an estimate of Eu²⁺'s light (r2SCAN+U ΔSCF and a learned potential's force constants, scaled to measurement) gives B7Na3O12 (I-43d, cubic) an estimated photon energy of the 5d–4f luminescence of divalent europium of 2.51 eV.